{"compound": "bixbyite In2O3", "system": "C atom occupying an O lattice site (C(O)), charge +4, C relaxed off the site, like an interstitial beside a vacancy", "method": "PBEsol", "interatomic distance between C and the closest of the oxygen atoms neighboring it or its unrelaxed position [Å]": 1.28, "distance r(C–O) to the 2nd nearest of the O atoms adjacent to C or to its site before relaxation [Å]": 1.30, "interatomic distance between C and the closest of the indium atoms neighboring it or its unrelaxed position [Å]": 2.23, "distance r(C–In) to the 2nd nearest of the In atoms adjacent to C or to its site before relaxation [Å]": 2.64, "C–In distance for the 3rd nearest In atom among the neighbors of C and of its initial site [Å]": 3.00, "interatomic distance between C and the 4th nearest of the indium atoms neighboring it or its starting position [Å]": 3.17}